Experiment gives undoped SiC (2H, P63mc) a band gap of 3.35 eV (indirect). The point defect C_{Si}⁰ in wurtzite SiC (36-atom supercell) was studied in HSE06@PBE, where its theoretical largest spacing between adjacent energy levels near the Fermi level equals 3.193 eV and its theoretical ε(lowest unoccupied) − ε(highest occupied) equals 3.193 eV.

Within HSE, HfZrTi2O8 (#8) is found to have a theoretical largest spacing between adjacent energy levels near the Fermi level of 4.355 eV and a theoretical ε(lowest unoccupied) − ε(highest occupied) of 4.355 eV.

calcite-type CoCO3 was studied in GGA-PBE, where its theoretical largest spacing between adjacent energy levels near the Fermi level equals 0.975 eV.

The point defect V_{S}⁰ in In2Ga2SSe3 (#156) (32-atom supercell) was studied in PBE+D3(BJ), where its theoretical largest spacing between adjacent energy levels near the Fermi level equals 0.521 eV and its theoretical ε(lowest unoccupied) − ε(highest occupied) equals 0.192 eV.